Simulation summary

BaMg5Pt2 (100) (Immm), t_film = 10.8 Å / HISS (remark: doubtful) / density of states within about 0.2 eV of the Fermi energy 0.354 states/eV per atom
Ti2Ir3Pt3 (Pmmm), neutral point defect V_Ti, relative to the pure elements, supercell of 32 atoms / PET-OMat-S (machine-learned potential) / energy of formation 4.37 eV
B5PAs3Sb (11-20) (R3m), t_film = 5.1 Å / r²SCAN+D3(BJ)-ATM (remark: doubtful: it includes the strain energy of another functional's geometry) / specific surface energy 1.62 J m-2
Mg5Al9 (R-3m), neutral point defect Al_Mg (16-fold site), 56-atom simulation cell / DFT-r2SCAN / density of states within about 0.4 eV of the Fermi energy 0.385 states/eV per atom
Be2CdZn2Se5 (R3m), neutral point defect V_Se (next to 1 Be and 3 Zn), relative to the pure elements, supercell of 40 atoms / DFT-PBEsol / energy of formation 3.68 eV
HfNb2V3N6 (P3m1), point defect Mo_Nb (site 2 of 2), 1 out of 8 / DFT-r2SCAN / a 2.896 Å / unit cell dimension c 16.07 Å / average of the 6 shortest interatomic distances from the doping site 2.153 Å / per-atom volume change ΔV/V_0 -0.393 %
Fe5Co (11-20) (P-3m1), t_film = 5.9 Å / DFT-PBEsol / magnetic moment 2.47 μB/atom
Fe2Pt, (001)-cut slab, ~11 Å thick, outermost Fe replaced by Co / DFT-PBEsol / ⟨d_NN⟩ 2.501 Å / thickness t measured between outermost atomic centres 9.214 Å / nearest-neighbor distance between a substituted site and the rest of the film 2.412 Å
V3Al (010) (Cmmm), t_film = 4.2 Å / DFT-PBEsol / density of states within about 0.2 eV of the Fermi energy 1.244 states/eV per atom
CeNiZn (P-62m) / DFT-HSE06 / calculated E_gap 0.00 eV
CoNi (P-3m1), (10-11) surface, 4.1 Å film / EAM (force field) / specific surface energy 3.78 J m-2
TiAl3-type Pd3In (I4/mmm), point defect Si_Pd (site 2 of 2), 1 out of 24 / DFT-HSE06 / density of states within about 0.4 eV of the Fermi energy 0.289 states/eV per atom